Simulation summary

r2SCAN run on (111) twin boundary in C54 TiSi2, a shortest, c longest (remark: not checked against measurements) finished: excess energy of the grain boundary per unit area = 0.913 J/m2, Vxs/A = 0.11 Å
PBEsol run on asymmetric Σ3 (55-7)/(-1-13) tilt boundary about [1-10] in face-centred cubic aluminum (remark: the same calculation in r2SCAN missed its lab check; a lower structure may exist) finished: excess energy of the grain boundary per unit area = 0.420 J/m2